According to r²SCAN, ScMnPt₂ (No. 139) has a states at the Fermi level per eV per atom of its element (Sc 3d) of 0.39, a states at the Fermi level per eV per atom of its element (Mn 3d) of 0.23 and a states at the Fermi level per eV per atom of its element (Pt 5d) of 0.11.
According to r2SCAN+rVV10, SrIn₂SnBi₂ (No. 26) has a states at the Fermi level per eV per atom of its element (Bi 6p) of 0.19.